DFT results

the gas-phase reaction Hf(NEtMe)(OMe)3 → Hf(NHMe)(OMe)3 + C2H4 | transition-state theory on PBE0-D3(BJ) (remark: not checked against measurements) | log10 of the high-pressure rate constant in s⁻¹ (200 °C): -17.7 | log10 of the high-pressure rate constant in s⁻¹ (300 °C): -12.3 | log10 of the high-pressure rate constant in s⁻¹ (400 °C): -8.5